{"compound": "Sr5Ga2Bi", "space_group": "I4/mcm", "method": "r²SCAN+rVV10", "magnetic moment per atom [Bohr magnetons per atom]": 0.29}
{"compound": "Pb8MnGe7F48", "space_group": "P-1", "method": "PBE0", "calculated band-gap energy [eV]": 5.40}